Simulation summary

1L-PtSeTe/1L-Mo₀.₅W₀.₅Se₂ by HSE06 with r²SCAN's spin-orbit shift => calculated lower sheet's gap 1.759 eV, calculated upper sheet's gap 1.131 eV